DFT results

* Ni6CuSb [P-6m2, hexagonal]: r2SCAN meta-GGA first-neighbor distance r(Ni–Ni) 2.44 angstrom, NN Ni–Cu separation 2.53 angstrom, NN Ni–Sb separation 2.56 angstrom